Simulation summary

Within GFN1-xTB (tight binding), Mo<sub>3</sub>S<sub>4</sub>Se<sub>2</sub> in Cm (under 2 GPa) (remark: doubtful: it relaxed to a cell whose proportions differ from the given one's by over 8%) is found to have a hole effective mass (harmonic mean over directions) of 1.053 mₑ.